Simulation summary

compound	space group	case	theory	result
NbWGe2Si2	-	(100) film, about 12 Å thick (on the ordered crystal's own axes), with Pt for the outermost Ge	rev-vdW-DF2	calculated energy gap 0.00 eV
LaYO3 (lanthanum yttriate)	P3m1, no. 156	(11-20) slab, 5.7 Å film	HSE06@PBE	calculated energy gap 3.88 eV
InGaSe3	R3m, no. 160	isolated sheet, 1 layer	PET-OMat-S+D3(BJ) (machine-learned potential)	formation energy per atom -0.46 eV per atom
orthorhombic palladium monosilicide	-	(100) slab, 8.4 Å film	GGA-PBE	electronic DOS in a window of about ±0.2 eV centered on the Fermi energy 0.374 states/eV per atom